DFT results

BaCuIrO5 [P-1] / r²SCAN / cell volume per atom: 13.1 Å3/atom
CaPtZnGe2 [I-4m2] / r²SCAN / plasma frequency: 4.98 eV / root-mean-square Fermi velocity: 7.68 ×10⁵ m/s / electrical resistivity times electron MFP: 15.9 ×10⁻¹⁶ Ω m² / smallest intraband plasma frequency: 4.96 eV / largest principal value of ωp: 4.99 eV / ρλ product along the best axis: 15.1 ×10⁻¹⁶ Ω m²
triclinic C₁₆H₁₄MnN₃O₄ [P1̄] / r2SCAN+rVV10 / formation energy from the elements: -0.24 eV/atom
rhombohedral Ba₄N₂F [R3̄m] / r2SCAN+rVV10 / bandwidth of hyperbolic dispersion: 0.04 eV / ⟨ε2^inter⟩ (800–2500 nm): 1.5
hexagonal MgCu₃ intermetallic [P6₃/mmc] / r²SCAN / EFG Vzz (Mg): 0.07 ×10²¹ V/m² / EFG asymmetry parameter η at the Mg site: 0.00 / Mg quadrupolar coupling magnitude: 0.330 MHz / highest Mg NQR frequency: 0.099 MHz / EFG Vzz (Cu): 1.09 ×10²¹ V/m² / EFG asymmetry parameter η at the Cu site: 0.38
orthorhombic Sr₃Cu₂Ga₂ intermetallic [Pbcm] / r²SCAN / computed band gap: 0.00 eV
orthorhombic Gd₃IrGa₂AlGe₂ [Amm2] / r²SCAN / ρλ along the worst axis: 45.4 ×10⁻¹⁶ Ω m²
orthorhombic thallium cadmium hafnium fluoride (TlCdHfF₇) [Cmcm] / r²SCAN / energy offset between the first and second valence bands: 0.00 eV
trigonal CoSb₂O₆ [P3̄1m] / r2SCAN+U / Sb quadrupolar coupling magnitude: 82.0 MHz / highest Sb NQR frequency: 24.6 MHz / EFG Vzz (O): -11.3 ×10²¹ V/m² / EFG asymmetry parameter η at the O site: 0.31 / O quadrupolar coupling magnitude: 7.01 MHz / highest O NQR frequency: 2.06 MHz
tetragonal RbNi(CN)₂Cl [I4/mmm] / r²SCAN / conduction-band density-of-states effective mass: 7.2 m₀ / effective conduction band density of states (300 K): 4.8e+20 per cm³ / energy difference from the first conduction band to the next with the same spin: 0.40 eV / mh*: 1.9 m₀ / mdh*: 3.7 m₀ / valence band effective density of states Nv at 300 K: 1.8e+20 per cm³
monoclinic cesium rubidium copper phosphide (CsRb₃Cu₂P₂) [Pm] / r2SCAN+rVV10 shifted to the HSE06 gap / computed E_onset − Eg: 0.25 eV / photon energy hν at the 10 per micron onset of direct absorption: 2.53 eV / direct-transition absorption coefficient α(589 nm): 1.5 per μm / photovoltaic efficiency limit of a 0.5 μm film from direct optical transitions: 21.1 %
orthorhombic thallium silver fluoride (Tl₂Ag₂F₇) [Cmmm] / r²SCAN / partial DOS of Tl 6s states at EF per eV and Tl atom: 0.28 / partial DOS of Tl 6p states at EF per eV and Tl atom: 0.035 / partial DOS of Ag 4d states at EF per eV and Ag atom: 0.010 / partial DOS of F 2p states at EF per eV and F atom: 0.053
triclinic C₅H₁₆Cl₂O₉P₂Zn [P1̄] / r2SCAN+rVV10 / G: 7.7 GPa / Young's modulus E: 19.9 GPa / Poisson ratio: 0.29 / crystallographic density Dx: 2.02 g/cm^3 / incompressibility K: 13.6 GPa / universal anisotropy index A^U: 2.7
Y3Ni2Rh7 [R-3m] / r²SCAN / formation energy from the elements: -0.58 eV/atom
SrP2TeO8 [P21/c] / r²SCAN / electron effective mass: 3.00 m₀
monoclinic potassium rhodium oxide (K₈Rh₃O₈) [C2/m] / r²SCAN / cell volume per atom: 20.8 Å3/atom
monoclinic rubidium strontium magnesium bromide (RbSrMgBr₅) [C2/c] / r2SCAN+rVV10 / number of electrons in occupied 4p states per Rb atom: 6.0 / occupied Rb 4p band center relative to the valence band maximum: -8.85 eV / number of electrons in occupied 4p states per Br atom: 5.8 / occupied Br 4p band center relative to the valence band maximum: -0.94 eV
K2ZnSi2O6 [C2221] / r²SCAN / energy offset between the first and second valence bands: 0.00 eV
YMg14Bi [Amm2] / r²SCAN / EFG Vzz (Y): -1.87 ×10²¹ V/m² / EFG asymmetry parameter η at the Y site: 0.56 / EFG Vzz (Bi): -49.4 ×10²¹ V/m² / EFG asymmetry parameter η at the Bi site: 0.59 / Bi quadrupolar coupling magnitude: 504 MHz / highest Bi NQR frequency: 81.6 MHz
triclinic C₇H₁₀FO₇PS [P1̄] / r2SCAN+rVV10 / energy offset between the first and second valence bands: 0.04 eV
FeRh8Pt2 [C2/m] / r²SCAN / formation energy from the elements: -0.06 eV/atom
tetragonal zirconium titanium copper germanide (ZrTiCu₂Ge₄) [P4mm] / r²SCAN / partial DOS of Zr 4d states at EF per eV and Zr atom: 0.81 / partial DOS of Ti 3d states at EF per eV and Ti atom: 1.16 / partial DOS of Cu 3d states at EF per eV and Cu atom: 0.14 / partial DOS of Ge 4s states at EF per eV and Ge atom: 0.019 / partial DOS of Ge 4p states at EF per eV and Ge atom: 0.25
monoclinic barium manganese neptunium oxide (BaMnNpO₅) [C2/c] / r2SCAN+U / energy above hull (E_hull): 85 meV/atom / crystallographic density Dx: 6.33 g/cm^3
La3Pt2Sn7 [Cmmm] / r²SCAN / formation energy from the elements: -0.80 eV/atom